crystal; symmetry; case; functional; result
cubic indium phosphide; F-43m; H_i-Si_In complex, charge 0, C3v symmetry, atom: the defect's H, with 1 Si as neighbours; r²SCAN; "single-atom spring constant k_max along the stiffest direction with all other atoms clamped 13.2 eV/Å²; middle eigenvalue of the on-site force-constant matrix with all other atoms held fixed 2.94 eV/Å²; on-site force constant along the softest direction (all other atoms fixed) 2.94 eV/Å²; decrease in harmonic zero-point energy on replacing hydrogen with deuterium 66 meV"
wurtzite AlN; P63mc; Be on Al's site next to Si on Al's site, charge 0, C1 symmetry, atom: the defect's Si, with 4 N as neighbours; r²SCAN; "single-atom spring constant k_max along the stiffest direction with all other atoms clamped 34.2 eV/Å²; middle eigenvalue of the on-site force-constant matrix with all other atoms held fixed 30.0 eV/Å²; on-site force constant along the softest direction (all other atoms fixed) 28.5 eV/Å²"
sphalerite zinc telluride; -; H_i-H_i complex, charge 0, nearly D2d symmetry, atom: the other of the defect's two H, with 1 H as neighbours; r²SCAN; "single-atom spring constant k_max along the stiffest direction with all other atoms clamped 33.7 eV/Å²; middle eigenvalue of the on-site force-constant matrix with all other atoms held fixed 0.87 eV/Å²; on-site force constant along the softest direction (all other atoms fixed) 0.48 eV/Å²; decrease in harmonic zero-point energy on replacing hydrogen with deuterium 55 meV"